crystal & system & method & remark & result \\
\hline
bare Mo(110) surface & inhibitor layer of diethyl disulfide (bound by Et2S2 → 2 C2H5S*), surface cell area 1.54 nm² & optB88-vdW//r2SCAN+rVV10 & r2SCAN+rVV10 missed its lab check on layers' densities and losses & number of molecules per unit area at saturation (until sites run out or further molecules gain over 2.1 eV less than the first) 2.6 molecules per nm² \\
amorphous Al2O3 with 7.2 OH per nm² & inhibitor layer of ethanol (bound by EtOH + OH* → C2H5O* + H2O), 1.11 nm² cell & rev-vdW-DF2//r2SCAN+rVV10 & r2SCAN+rVV10 missed its lab check on layers' densities and losses; one patch of a glass that a learned potential made; the slab has a lower form & number of molecules per unit area at saturation (until sites run out or further molecules gain over 0.6 eV less than the first) 5.4 molecules per nm² \\